hexagonal ruthenium (space group P63/mmc, hexagonal), freestanding 1.17-nm-thick (10-10)-oriented thin film, 10-atomic-layer film, two Ru-terminated surfaces, each with a first interlayer distance of 0.78 Å as cleaved, 8.7 N adatoms per nm² in an ordered array on the upper one by DFT-r2SCAN (remark: not checked against measurements; magnetic here, unlike the bulk, perhaps spuriously) -> adsorption energy per N atom (against ½ N2, negative if bound, without zero-point energy) -0.42 eV